Calculated properties

- Cu1 O4 V1 Zn1 (Imma): r²SCAN+U bulk modulus 173 GPa
- PdAlSi (F-43m): r²SCAN bulk modulus 141 GPa
- wurtzite indium(III) antimonide: r²SCAN+rVV10 bulk modulus 46 GPa; vs measured: InSb (F-43m): bulk modulus = 46.9 GPa (298 K, from single-crystal elastic constants)
- B1 In1 P2 (I-42d): r²SCAN+rVV10 bulk modulus 108 GPa